At the r2SCAN+rVV10 level, the band of the O-H stretch of hydrogen-bonded OH bonded to Si (the highest in wavenumber of 3 such; one mode per cell) at the reacting site before the step O-H* + HfCl4 → O-HfCl3* + HCl on amorphous SiO2 with 4.1 OH per nm² (1.5 nm² cell) (remark: not checked against measurements; one small patch, and a learned potential made the glass) shows an integrated IR absorption intensity per cell, polarised along the surface normal of 7.7 km/mol.
According to r2SCAN+rVV10, the band of the O-H stretch of OH bonded to Ge (one mode per cell) at the reacting site after the step O-H* + Hf(NEtMe)4 → O-Hf(NEtMe)3* + HNEtMe on Ge(100)-(2×1) with 0.5 ML OH and 0.5 ML H (one of each on every dimer, OH all on one side of the row) (lateral cell size 1.3 nm²) (remark: not checked against measurements; this method's intensities are noisy on Si and Ge, and weak ones by twofold or more; the product may have lower forms) has an integrated IR absorption intensity per cell, polarised along the surface normal of 5.1 km/mol.
According to DFT-PBEsol, the band of the twist of CH2 bonded to C and N (mixed with the rock of CH3 bonded to C; the lower in wavenumber of 2 such; one mode per cell) at the reacting site after the step O-H* + Hf(NEtMe)4 → O-Hf(NEtMe)3* + HNEtMe on Si(100)-(2×1), with one OH and one H on each dimer, and every OH on the same side of the row (1.2 nm² cell) (remark: not checked against measurements; the product may have lower forms; rough, from few k-points) has a total in-plane IR intensity per cell (both components added) of 2.1 km/mol.
According to DFT-PBEsol, the band of the O-H stretch of hydrogen-bonded OH bonded to two Al and Hf (the higher in wavenumber of 2 such; one mode per cell) at the reacting site after the step O-HfCl3* + H2O → O-HfCl2(OH)* + HCl (earlier: HfCl4 binds at O-H and loses Cl as HCl) on (0001)-oriented α-Al₂O₃ with a hydroxylated surface (15.3 bridging OH sites/nm²) (lateral cell size 1.4 nm²) (remark: not checked against measurements; the product may have lower forms) has an integrated IR absorption intensity per cell, polarised along the surface normal of 4.3 km/mol.
According to DFT-PBEsol, the band of the antisymmetric Si-N stretch of NH bonded to two Si (one mode per cell) at the reacting site before the step N-H* + Hf(NMe2)4 → N-Hf(NMe2)3* + HNMe2 on β-phase Si₃N₄ (0001) surface with areal densities of 6.0 NH₂/nm² and 6.0 NH/nm² (lateral cell size 1.5 nm²) (remark: not checked against measurements; less sure, as it couples to atoms that were held) has an integrated IR absorption intensity per cell, polarised along the surface normal of 2.0 km/mol.
At the r2SCAN+rVV10 level, the band of the bend of OH bonded to three Zn (the higher in wavenumber of 2 such; 2 modes per cell) at the reacting site before the step O-H* + SiMe3(NMe2) → O-SiMe3* + HNMe2 on hydroxylated wurtzite ZnO(0001), with 5.6 bridging OH per nm² (1.1 nm² cell) (remark: not checked against measurements; the slab has an unscreened polarization field) shows an integrated IR absorption intensity per cell, polarised along the surface normal of 2.0 km/mol.
At the DFT-PBEsol level, the band of the Hf-F stretch of F bonded to two Hf (mixed with the antisymmetric Hf-F stretch of F bonded to three Hf; skeletal bend at Hf bonded to five F and three O; 6 modes per cell) on fluorinated monoclinic HfO2(-111), with 18.3 F per nm² (1.3 nm² cell) (remark: not checked against measurements; less sure, as it couples to atoms that were held; rough, from few k-points) shows a total in-plane IR intensity per cell (both components added) of 500 km/mol.
At the DFT-PBEsol level, the band of the rock of NH2 bonded to Al (the higher in wavenumber of 2 such; one mode per cell) at the reacting site after the step N-H* + Hf(NMe2)4 → N-Hf(NMe2)3* + HNMe2 on AlN(10-10), with one NH2 on each top Al and one H on each top N (0.9 nm² cell) (remark: not checked against measurements; the product may have lower forms; less sure, as it couples to atoms that were held; rough, from few k-points) shows a total in-plane IR intensity per cell (both components added) of 100 km/mol.
According to rev-vdW-DF2, the band of the Ge-H stretch of GeH bonded to Ge and two Si (one mode per cell) at the reacting site before the step Si-H* + MoO2Cl2 → Si-MoO2Cl* + HCl on Si₀.₅Ge₀.₅(100)-(2×1) with the single dangling bond of every dimer atom passivated by H (lateral cell size 1.2 nm²) (remark: not checked against measurements; one random arrangement of the alloy) has an integrated IR absorption intensity per cell, polarised along the surface normal of 18 km/mol.
At the r2SCAN+rVV10 level, the band of the torsion of OH bonded to Ga (one mode per cell) at the reacting site after the step H2O(g) → OH* + H* (at two bonded surface atoms (bare Ga and bare N)) on clean GaN(10-10) (lateral cell size 1.3 nm²) (remark: not checked against measurements; the product may have lower forms) shows an integrated IR absorption intensity per cell, polarised along the surface normal of 0.0 km/mol.
At the rev-vdW-DF2 level, the band of the bend of OH bonded to two Zn (the 2nd highest in wavenumber of 3 such; one mode per cell) on OH-terminated amorphous InGaZnO₄ (6.9 OH nm⁻²) (lateral cell size 1.2 nm²) (remark: not checked against measurements; one small patch, and a learned potential made the glass) shows an integrated IR absorption intensity per cell, polarised along the surface normal of 0.1 km/mol.